Simulation summary

compound, space group, case, functional, remark, result
monoclinic indium(II) selenide, -, +1.2% (001) biaxial strain, r2SCAN+rVV10, -, E(ε) − E(0) 1.555 meV/atom; average in-plane stress (tensile positive) 0.749 GPa
iron monoxide, Fm-3m, -0.5% (001) biaxial strain, SevenNet-0 (machine-learned potential), -, E(ε) − E(0) -0.150 meV/atom; average in-plane stress (tensile positive) 0.478 GPa
w-boron nitride, P6_3mc, -3% strain applied along the [11-20] axis, PBEsol, -, E(ε) − E(0) 16.41 meV/atom; σ_uniaxial (tensile > 0) -30.26 GPa
ilmenite TiFeO3, R-3, +3% biaxial strain in the (0001) plane, PET-OMat-S (machine-learned potential), -, E(ε) − E(0) 19.34 meV/atom; average in-plane stress (tensile positive) 9.311 GPa
Cu6InSn, P4/mmm, "(001) in-plane biaxial strain of +1%, no out-of-plane cell relaxation", PBE+D3(BJ), doubtful, E(ε) − E(0) 2.359 meV/atom
Ba2SrTi3O9, Amm2, -1% (001) biaxial strain, rigid-ion Morse (force field), doubtful, E(ε) − E(0) 2.779 meV/atom; average in-plane stress (tensile positive) -3.605 GPa
TiTa3Co8, P-4m2, "(001) in-plane biaxial strain of -3%, no out-of-plane cell relaxation", PET-OMat-S (machine-learned potential), -, E(ε) − E(0) 37.33 meV/atom; average in-plane stress (tensile positive) -17.34 GPa
Mo10Ge3Si3, Fmm2, "-2.4% uniaxial strain along [100], other dimensions held", MACE-MPA-0 (machine-learned potential), -, E(ε) − E(0) 9.672 meV/atom; σ_uniaxial (tensile > 0) -9.318 GPa
RuNiGe2, Pmc21, +1.2% biaxial strain in the (001) plane, PET-OMat-S (machine-learned potential), -, E(ε) − E(0) 2.678 meV/atom; average in-plane stress (tensile positive) 2.490 GPa
GaAl3O6, R3, "uniaxially strained by +3% along [0001], zero transverse strain", PET-MAD-S 1.6 (machine-learned potential), -, E(ε) − E(0) 10.57 meV/atom; σ_uniaxial (tensile > 0) 12.51 GPa
CsW2O6, Fd-3m, -4.5% biaxial strain in the (001) plane, PET-MAD-S 1.6 (machine-learned potential), -, E(ε) − E(0) 49.58 meV/atom; average in-plane stress (tensile positive) -12.88 GPa
InGa3O6, Cm, +3% (001) biaxial strain, SevenNet-0 (machine-learned potential), -, E(ε) − E(0) 17.05 meV/atom; average in-plane stress (tensile positive) 7.454 GPa
Ge2HfN4, Pm, +4.5% (010) biaxial strain, PET-OMAD-S (machine-learned potential), -, E(ε) − E(0) 51.43 meV/atom; average in-plane stress (tensile positive) 12.88 GPa
Sc2Ge2Te5, P-3m1, +3% strain applied along the [1-100] axis, LDA (VWN), doubtful: it includes the strain energy of another functional's geometry, E(ε) − E(0) 12.61 meV/atom
GeSi3, P-4m2, +1% (100) biaxial strain, PET-MAD-S 1.6 (machine-learned potential), -, E(ε) − E(0) 2.244 meV/atom; average in-plane stress (tensile positive) 1.734 GPa
W2MoS5Se, -, "2D form, uniaxial ε = -1% along the shortest lattice translation", CHGNet 0.3.0 (machine-learned potential), -, "E(ε) − E(0) 0.648 meV/atom; in-plane uniaxial stress (+ tensile, − compressive) -0.710 N/m"
SnSi3, P3m1, -1.6% biaxial strain in the (0001) plane, PW91, -, E(ε) − E(0) 6.169 meV/atom; average in-plane stress (tensile positive) -2.623 GPa
InAlN2, Pmc21, +2.4% biaxial strain in the (001) plane, PBE, -, E(ε) − E(0) 14.12 meV/atom; average in-plane stress (tensile positive) 7.043 GPa
NbMo, Cmm2, "(001) in-plane biaxial strain of -1.5%, no out-of-plane cell relaxation", PET-OMAD-S (machine-learned potential), -, E(ε) − E(0) 10.52 meV/atom; average in-plane stress (tensile positive) -7.064 GPa
Ga3B2NP4, R3m, "+6.75% shear, axes [0001] and [11-20]", r²SCAN, -, E(ε) − E(0) 15.03 meV/atom; shear stress 4.731 GPa
hexagonal H2CdO2, -, -0.8% (0001) biaxial strain, PBE+D3(BJ), -, E(ε) − E(0) 0.702 meV/atom; average in-plane stress (tensile positive) -1.148 GPa
ZnHgTe2, R3m, +1% biaxial strain in the (0001) plane, Stillinger-Weber (force field), -, E(ε) − E(0) 1.631 meV/atom; average in-plane stress (tensile positive) 0.845 GPa
InB2N3, Cm, "+3% shear, axes [100] and [010]", PET-OMAD-S (machine-learned potential), -, E(ε) − E(0) 4.539 meV/atom; shear stress 4.511 GPa
2H-gallium monosulfide, -, "(0001) in-plane biaxial strain of +1.6%, no out-of-plane cell relaxation", PBE+D3(BJ), -, E(ε) − E(0) 4.133 meV/atom; average in-plane stress (tensile positive) 2.108 GPa